First-principles data

Calculations on Hf<sub>3</sub>ZrO<sub>8</sub> in P-4m2, #115 with AM05 (remark: doubtful) yield a harmonic average of the effective mass of holes over crystal directions of 1.186 mₑ.
Calculations on PbVO3 in P4mm (spins alternating (100) planes) with PBE+D3(BJ) yield a density ρ of 7.430 g/cm³ and an average nearest-neighbor distance of 1.941 angstrom.
With SevenNet-l3i5 (machine-learned potential), we obtain for V<sub>4</sub>TiCN<sub>4</sub> in P3m1, #156 an elastic stiffness constant C<sub>44</sub> of 117.5 GPa, a Poisson's ratio ν<sub>H</sub> in the Hill approximation of 0.296, a v<sub>L</sub> (polycrystal) of 9.488 km/s, an aggregate shear-wave velocity V<sub>S</sub> of 5.106 km/s and a Debye temperature from elastic constants of 817.6 K.
With DFT-PBE, we obtain for rock-salt calcium monosulfide in Fm-3m, #225 (-1.5% biaxial strain in the (001) plane) (remark: doubtful) a conduction-band effective mass of 0.42 mₑ.
Calculations on Zn3P2 in Ia-3 with DFT-PBEsol (remark: doubtful: the gap is so narrow that the bands may be inverted) yield a conduction-band effective mass of 0.25 mₑ.
Calculations on CrNb2N3 in I4/mmm with DFT (LDA) (remark: not the ground state) yield an average DOS within approximately ±0.2 eV of the Fermi level of 0.542 states/eV per atom, an electron spin polarization in an energy window around E<sub>F</sub> of 13.98 % and a highest spin magnetic moment among all atomic sites of 2.329 μ_B.
With DFT-PBEsol, we obtain for Hf2Zr3O10 in I4/mmm (+1% biaxial strain in the (001) plane) a strain along the (001) plane normal of -0.370 %.
Calculations on HfWZr<sub>2</sub>Si<sub>4</sub> in Pm, #6 (on the lattice of HfWTi2Si4) with DFT-PBEsol yield an average DOS within approximately ±0.2 eV of the Fermi level of 0.464 states/eV per atom.
With DFT-r2SCAN, we obtain for TaW<sub>3</sub>Ag in Cm, #8 (+1% uniaxial strain along [001]) an average volume per atom of 16.6 Å³ per atom.
Calculations on LiGaO<sub>2</sub> (lithium metagallate) in P4/mmm, #123 (-1.6% uniaxial strain along [001]) with HSE06@PBE yield a calculated smallest direct gap of 3.515 eV. In experiments on unstrained LiGaO2 (orthorhombic, Pna21), the band gap is 5.6 eV.
Calculations on LuCu<sub>4</sub>Al<sub>8</sub> in I4/mmm, #139 (+0.5% biaxial strain in the (001) plane) with PET-MAD-S 1.6 (machine-learned potential) yield a strain energy per atom of 0.475 meV per atom and a mean in-plane normal stress in the tension-positive convention of 1.029 GPa.
With PET-OMAD-S (machine-learned potential), we obtain for Pt<sub>2</sub>SnSi in Pmn2<sub>1</sub>, #31 (-2% biaxial strain in the (001) plane) a strain energy per atom of 9.347 meV per atom and a mean in-plane normal stress in the tension-positive convention of -4.581 GPa.